Simulation summary

At the SevenNet-l3i5 (machine-learned potential) level, Ag1 Al4 Co1 Pt2 (#65) (remark: doubtful: it relaxed to a cell whose proportions differ from the given one's by over 8%) shows a ΔE_f of -0.66 eV atom⁻¹.